Simulation summary

| formula | symmetry | functional | ΔE = E(FM) − E(lowest order, noncollinear included) [meV per magnetic atom] |
|---|---|---|---|
| Fe2GaB2 | I41/amd | r²SCAN | 0.0 |
| Zr4Mn3Fe3Si2 | P-6m2 | r²SCAN | 45 |